{"compound": "m-zirconium(IV) oxide", "system": "Au_i, each chemical potential set to the energy per atom of the pure element", "method": "r2SCAN with HSE06 band edges", "remark": "a lower state may be missing; not checked against measurements", "formation energy with Fermi level in mid gap [eV]": 5.16, "most stable charge with Fermi level in mid gap [e]": 1}
{"compound": "bare W(110)", "system": "reaction [CH3S]* + MoCl5 → Cl* + [CH3S]MoCl4 at a full inhibitor layer of methanethiol (bound by MeSH → CH3S* + ½ H2; 8.1 per nm²), less one molecule per cell,, 1.48 nm² cell, gas at 10 Pa", "method": "transition-state theory on r2SCAN+rVV10", "remark": "not checked against measurements; each molecule is taken to wait as the bound ion; from a constrained structure, not a true saddle; the adsorbed precursor is ionized, so this holds only at about one per cell; the products lie above the transition state; the reference layer relaxed to a lower form; with estimated vibrations", "log10 of the net rate per site in s⁻¹, ignoring competing reactions (250 °C)": -2.5, "log10 of the net rate per site in s⁻¹, ignoring competing reactions (400 °C)": 0.7, "log10 of the net rate per site in s⁻¹, ignoring competing reactions (550 °C)": 2.6}
{"compound": "alpha-gallium mononitride", "system": "Si_Ga–V_Ga center, charge 0, spin 1, about C1 symmetry, nucleus: Ga with 4 N at 1.93 to 1.95 Å, 3.89 Å from the atom with the most spin", "method": "DD-PBE0 on HSE06 geometries", "remark": "the ground state is unsure", "quadrupole coupling eQVzz/h of ⁶⁹Ga [MHz]": 9.54, "net spin on the atom (in its Voronoi cell) [electrons]": -0.001}
{"compound": "reduced-density amorphous InGaZnO4 (ρ = 4.75 g cm⁻³)", "system": "O atom (bonded to 1 In and 1 Ga; to 2 In and 1 Ga without the defect; 1.73 Å from the defect) at interstitial H (charge -1; as a hydroxyl; nearest metals Zn at 2.5 Å, In at 2.7 Å, In at 2.7 Å, Ga at 2.9 Å and Ga at 3.6 Å)", "method": "DFT-r2SCAN", "remark": "not checked against measurements; a learned potential made the glass; it may ionize in a larger cell; metals trap two of the electrons, and in HSE06 such forms are almost never as stable as charge +1; without the cell's charged background, about 0.2 eV higher per unit of positive charge; with the core hole its sign may differ", "initial-state O 1s binding-energy shift (relative to its element's mean in the defect-free film) [eV]": -0.63, "initial-state O 1s binding-energy shift (relative to the same atom without the defect) [eV]": -0.75}
{"compound": "wurtzite CoO(0001) with 5.7 bridging OH per nm² (a model of native cobalt oxide)", "system": "reaction Hf(NEtMe)4 → Hf(NEtMe)3* + NEtMe* (with further changes of bonds; Hf(NEtMe)4 = tetrakis(ethylmethylamido)hafnium), surface cell area 1.40 nm²", "method": "optB88-vdW//r2SCAN+rVV10", "remark": "r2SCAN+rVV10 missed its lab check on barriers; a higher saddle may lie on the way; this method nearly closes the oxide's gap", "transition-state energy (relative to the separated reactants) [eV]": -1.75}
{"compound": "the gas-phase dissociative electron attachment e⁻ + SiClBr2I → SiClBrI + Br⁻", "method": "B2GP-PLYP-D3(BJ)//ωB97X-D3(BJ)", "remark": "not checked against measurements", "thermochemical threshold energy at 0 K [eV]": 0.46}
{"compound": "β-ZrF4(100)", "system": "reaction Zr* + 4 F* + SiH4(g) → Zr vacancy + ZrHF3(g) + SiH3F(g) at a top Zr atom (originally bonded to 6 F), 1.54 nm² cell", "method": "ωB97M-V//r2SCAN+rVV10", "remark": "r2SCAN+rVV10 missed its lab check on which materials etch", "overall reaction energy per atom removed [eV]": 4.50}
{"compound": "Hf_Al at the 180° (11-20) domain wall in wurtzite AlN", "system": "armchair IDB, q = +1, 107 Å² of boundary per defect", "method": "LDA on r2SCAN+rVV10 geometries", "remark": "not checked against measurements; uncorrected for its images' field, which can attract the wall", "binding energy to the wall (positive if they attract) [eV]": 0.036, "size of its energy difference between the two domains [eV]": 0.000}
{"compound": "D0a TaNi3", "system": "lattice constants a < c < b", "method": "r2SCAN + Boltzmann transport with electron-phonon scattering", "remark": "this method missed its lab check on Hall coefficients for a constant mean free path; so anisotropic that a polycrystal's value can lie far from the mean", "ordinary weak-field Hall coefficient at 295 K (negative if electron-like) (field along a) [×10⁻¹⁰ m³/C]": 7.07, "ordinary weak-field Hall coefficient at 295 K (negative if electron-like) (field along b) [×10⁻¹⁰ m³/C]": 2.64, "ordinary weak-field Hall coefficient at 295 K (negative if electron-like) (field along c) [×10⁻¹⁰ m³/C]": 2.57, "ordinary weak-field Hall coefficient at 295 K (negative if electron-like) (averaged over directions) [×10⁻¹⁰ m³/C]": 4.09, "phonon-limited Hall mobility at 295 K (from the means over directions) [cm²/(V s)]": 19}
{"compound": "gaseous GeCl2(NHMe2)", "method": "PBE0-D3(BJ)", "dipole moment [D]": 6.01, "HOMO energy [eV]": -7.01, "calculated HOMO-LUMO gap [eV]": 6.24, "zero-point energy [kJ/mol]": 258.0, "standard entropy at 298 K [J/(mol K)]": 401, "harmonic wavenumber of the strongest infrared band [cm-1]": 334}
{"compound": "clean Ru(0001)", "system": "ordered monolayer of the sulfonic acid C4H10O3S (R-SO3H → RSO3* + ½ H2, R = butyl)", "method": "BEEF-vdW on rev-vdW-DF2 geometries", "remark": "not checked against measurements; a small difference, which magnifies errors", "reaction energy per added molecule (on going from 3.17 to 3.97 per nm², negative if favourable) [eV]": -1.7, "reaction energy per added molecule (on going from 3.97 to 4.54 per nm², negative if favourable) [eV]": -1.2}
{"compound": "CoH(PF3)3(a) → Co(PF3)3(a) + H(a) on CoSi(100)-Co/Si", "method": "harmonic transition-state theory on r2SCAN+rVV10//rev-vdW-DF2", "remark": "the same calculation in rev-vdW-DF2 missed its lab check on barriers; the energy of spin polarization is rev-vdW-DF2's; the slab's lower magnetic state isn't used", "log10 of the forward rate constant in s⁻¹ (200 °C)": 10.1, "log10 of the forward rate constant in s⁻¹ (300 °C)": 10.7, "log10 of the forward rate constant in s⁻¹ (400 °C)": 11.0}
{"compound": "stepped Rh(211) with one Rh atom at a depth of 2.2 Å replaced by W", "method": "r2SCAN+rVV10 on rescaled rev-vdW-DF2 geometries", "remark": "the same calculation in rev-vdW-DF2 missed its lab check on pure metals; the slab may have a lower magnetic state", "substitution energy (W taken from solid W, Rh returned to solid Rh) [eV]": -1.27, "segregation energy (from the like site 4.5 Å deep, negative if this site is favored) [eV]": -0.41}
{"compound": "the gas-phase reaction MoMe6 + H2O → MoMe5(OH) + CH4", "method": "ωB97M-V//PBE0-D3(BJ)", "remark": "not checked against measurements", "reaction enthalpy at 298 K [kJ/mol]": -128.9, "Gibbs energy of reaction at 298 K and 1 bar [kJ/mol]": -127, "Gibbs energy of reaction at 500 K and 1 bar [kJ/mol]": -126, "Gibbs energy of reaction at 700 K and 1 bar [kJ/mol]": -124}
{"compound": "RuCpEt(CO)2 adsorbed on hydroxylated monoclinic HfO2(-111), with 2.3 terminal OH and 2.3 bridging OH per nm²", "system": "coverage 0.76 per nm², intact", "method": "RPBE-D3//r2SCAN+rVV10", "remark": "not checked against measurements", "adsorption energy (negative if bound) [eV]": -0.94}
{"compound": "cubic In2O3 (space group Ia-3) in which Si replaces 3.12% of the In atoms (9.5×10²⁰ cm⁻³)", "system": "neutral dopants periodically arranged on sites of symmetry -3 with 6-fold oxygen coordination, undoped lattice constants from r2SCAN, SOC omitted", "method": "TASK on r2SCAN geometries", "remark": "not checked against measurements; another form is close in energy, and other methods may prefer it", "shift on doping of the lowest level into which the valence band edge splits [eV]": -0.304, "spectral weight of the lowest level into which the valence band edge splits [%]": 8, "shift on doping of the second-lowest level into which the valence band edge splits [eV]": 0.034, "spectral weight of the second-lowest level into which the valence band edge splits [%]": 82}
{"compound": "alpha-aluminum(III) oxide", "system": "C_Al–Si_Al center, charge +2, atom: C with 3 O at 1.30 Å, part of the defect", "method": "PBEsol ΔSCF on r2SCAN geometries", "remark": "such values missed their lab check; less sure, as charge may have moved towards the hole", "core-level C 1s binding-energy shift (relative to C on Al's site at charge +1) [eV]": 0.35}
{"compound": "cubic Ni (nickel)", "space_group": "Fm-3m", "system": "O_i, ferromagnetic host, most favorable position, oxygen adjacent to 6 nickel atoms, supplied by H2O giving off H2", "method": "RPBE", "remark": "this method missed its lab check on heats of solution", "solution energy (without zero-point energy) [eV]": 3.23, "solution energy (with zero-point energy) [eV]": 3.01}
{"compound": "gas-phase dissociation GeHMe2Cl → GeHMeCl + CH3", "method": "ωB97M-V//ωB97X-D3(BJ)", "remark": "not checked against measurements", "bond dissociation energy at 0 K [eV]": 3.40}
{"compound": "superlattice built from repeated rutile TiO2/ZrO2 (001) bilayers", "system": "1 and 3 cation planes in turn, stress-free, space group Cmmm", "method": "r2SCAN+rVV10", "remark": "not checked against measurements", "mean bond length of Zr [Å]": 2.095, "shortest bond of Zr [Å]": 2.068, "effective coordination number of Zr": 6, "largest displacement of Zr from its ideal site [Å]": 0.03, "mean bond length of Ti [Å]": 1.982, "shortest bond of Ti [Å]": 1.979}
{"compound": "gaseous Al(CH3)2I", "system": "10 Pa in 100 Pa of N2", "method": "unimolecular rate theory on PBE0-D3(BJ)", "remark": "the same calculation in ωB97M-V missed its lab check on main-group rates", "log10 of an upper bound on the total one-step unimolecular decomposition rate in s⁻¹ (100 °C)": -27.6, "log10 of an upper bound on the total one-step unimolecular decomposition rate in s⁻¹ (200 °C)": -17.9, "log10 of an upper bound on the total one-step unimolecular decomposition rate in s⁻¹ (300 °C)": -11.6, "log10 of an upper bound on the total one-step unimolecular decomposition rate in s⁻¹ (400 °C)": -7.2, "temperature at which an upper bound on the total one-step unimolecular decomposition rate reaches 0.01 s⁻¹ [°C]": 580}
{"compound": "Cl-doped Σ3 (111)[1-10] symmetric tilt grain boundary of fcc Ir", "system": "solute replacing Ir at the GB plane, 0.77 nm² of boundary per solute atom", "method": "DFT-r2SCAN", "remark": "this method missed its lab check", "segregation energy from a substitutional site in bulk Ir (negative if bound) [eV]": -0.19}
{"compound": "MoBr3 adsorbed on Mo(321)", "method": "optB88-vdW//rev-vdW-DF2", "remark": "the same calculation in rev-vdW-DF2 missed its lab check; some starts fell apart, so it may be short-lived", "adsorption energy (negative if bound) [eV]": -5.92, "formation energy (against Mo(s), HBr(g) and H2(g)) [eV]": -5.35}
{"compound": "Pt in place of one Al atom 1.1 Å below the Al-terminated Al3Ta(110) surface", "method": "RPBE on rescaled rev-vdW-DF2 geometries", "remark": "the same calculation in rev-vdW-DF2 missed its lab check on pure metals", "substitution energy (Pt taken from solid Pt, Al returned to solid Al) [eV]": -0.71, "segregation energy (from the like site 4.0 Å deep, negative if this site is favored) [eV]": -0.65}
{"compound": "reaction cyclo[C(CH3)(SiH)CHCHCHCH]* → (MeCp)* + SiH* on Sc/Si-terminated ScSi(010) (axes c < a < b)", "method": "harmonic transition-state theory on RPBE//rev-vdW-DF2", "remark": "the program warned about an electronic state", "log10 of the forward rate constant in s⁻¹ (200 °C)": 9.4, "log10 of the forward rate constant in s⁻¹ (300 °C)": 9.9, "log10 of the forward rate constant in s⁻¹ (400 °C)": 10.3, "log10 of the backward rate constant in s⁻¹ (300 °C, per site at unit coverages)": -4.1}
{"compound": "RP Sr2TiO4", "system": "(001) film coherently strained to SrVO3, space group I4/mmm", "method": "r2SCAN+rVV10", "remark": "not checked against measurements", "mean bond length of Sr [Å]": 2.650, "shortest bond of Sr [Å]": 2.480, "effective coordination number of Sr": 8.8, "largest displacement of Sr from its ideal site [Å]": 0.05, "mean bond length of Ti [Å]": 1.935, "shortest bond of Ti [Å]": 1.909}
{"compound": "Si in place of Al paired with C in place of N at the 180° domain wall on (21-30) in wurtzite AlN", "system": "an IDB* with a kink every 2½ cells, whose step moves those kinks, charge 0, defect at (0.333, 0.667, 0) and (0.333, 0.667, -0.5) of the non-polar parent's cell, one defect per 82 Å² of wall", "method": "HSE06 on r2SCAN+rVV10 geometries", "remark": "not checked against measurements", "binding energy to the wall (positive if they attract) [eV]": 0.106, "size of its energy difference between the two domains [eV]": 0.745}
{"compound": "Cr on Mo's site in free-standing monolayer 2H-MoS2", "method": "DFT-HSE06", "most stable charge with Fermi level in mid gap [e]": 0.00, "highest stable charge [e]": 0.00, "lowest stable charge [e]": -1}
{"compound": "Al-substituted polar orthorhombic ZrO2 with Al on 6.25% of cation sites and 1.56% of the O sites vacant to compensate it", "system": "film orientation (001), biaxial strain +1%, one Zr30Al2O63 SQS, switching path: uniform, polar ↔ spacer layer swap", "method": "DFT (LDA)", "remark": "the same calculation in r2SCAN+rVV10 missed its lab check; real films switch at far lower fields", "intrinsic coercive field from the path's steepest slope (forward) [MV/cm]": 6.8, "intrinsic coercive field from the path's steepest slope (backward) [MV/cm]": 3.6}
{"compound": "an isolated pair of neutral Ge and As atoms", "system": "lowest electronic state found, head-on collision, by centre-of-mass energy", "method": "scalar-relativistic ωB97M-V", "remark": "not checked against measurements", "distance of closest approach (at 1000 eV) [Å]": 0.588, "distance of closest approach (at 3000 eV) [Å]": 0.4095}
{"compound": "COOH(a) → CO2(a) + H(a) on CoAl(110)-Al/Co", "method": "RPBE//rev-vdW-DF2", "remark": "not checked against measurements", "reaction energy (each species adsorbed separately) [eV]": -0.37}
{"compound": "gas-phase dissociative electron attachment e⁻ + GaMe2(SiMe3) → GaMe2⁻ + SiMe3", "method": "ωB97M-V//ωB97X-D3(BJ)", "remark": "not checked against measurements", "thermochemical threshold energy at 0 K [eV]": 2.00}